## Tl4SI2 [Pbam], start: r²SCAN
derived from DFT (r²SCAN) results
r²SCAN bandgap before the G₀W₀ correction: 1.30 eV

## monoclinic SrBiO₃
derived from DFT (r²SCAN) results
r²SCAN bandgap before the G₀W₀ correction: 0.90 eV